Calculated properties

HSE06 with spin–orbit coupling run on α-As2Te3 (C2/m), electrons finished: (S²σ/τ)_max at T = 300 K = 9.2 ×10¹⁰ W/(m K² s), (S²σ/τ)_max at T = 600 K = 27 ×10¹⁰ W/(m K² s), (S²σ/τ)_max at T = 900 K = 53 ×10¹⁰ W/(m K² s)
r2SCAN+U and HSE06 run on MnSiON (Pca21, #29) finished: position of the strongest infrared absorption band = 970 cm-1, integrated molar absorption coefficient of the strongest IR band = 875 km/mol, total IR intensity = 3886 km/mol, largest ω_LO among the polar modes = 1068 cm-1